Simulation summary

| formula | symmetry | case | method | nearest-neighbour Hf–N distance, charge state -3 [Å] | off-center displacement of Hf (charge state -3) [Å] |
|---|---|---|---|---|---|
| Al<sub>7</sub>BN<sub>8</sub> | Cm | Hf dopant on an Al site, chemically ordered alloy, 4b site, 4 N neighbors, mean bond length 1.90 Å | HSE06 hybrid DFT | 2.04 | 0.16 |